Computed values

| formula | case | theory | remark | result |
|---|---|---|---|---|
| a free-standing (-101) film of 8 cation layers cut from monoclinic (P21/c) ZrO2 | with 2 H2O taken up on each face per 35 Å² cell | one-shot HSE06 on r2SCAN+rVV10 orbitals and geometries | this method missed its lab check; sensitive to the arrangement of H; the k-mesh can miss a band edge | bulk-referenced ionization potential (average of the two surfaces) 7.32 eV |
| Pca2_1 Hf0.5Zr0.5O2 (101) slab in vacuum (8 cation layers) | c as the polar axis, Hf layers alternating with Zr layers, each surface carrying 1 adsorbed H2O per 37 Å² | r2SCAN+rVV10 | not checked against measurements; it may have no barrier to the lower form; sensitive to the arrangement of H; only metastable; the k-mesh can miss a band edge | ionisation potential at the positive polar surface 5.26 eV; ionization potential of the negatively polarized surface 7.16 eV; electron affinity E_vac − EC on the side with positive bound polarization charge 1.90 eV; E_vac − E_CBM at the negative polar face 3.80 eV; calculated band-gap energy (counting any surface states) 3.35 eV |
| unsupported 6-cation-layer HfO2 (100) slab cleaved from the centrosymmetric orthorhombic Pbcn phase | indexed with a = 4.9 Å, b = 5.7 Å, c = 5.2 Å, coverage of 2 H2O per 30 Å² on each surface | r2SCAN+rVV10 | not checked against measurements; sensitive to the arrangement of H; the k-mesh can miss a band edge | ionization energy averaged over both surfaces 7.56 eV; electron affinity referenced to the mean vacuum level of the two surfaces 2.03 eV; calculated band-gap energy (counting any surface states) 5.53 eV |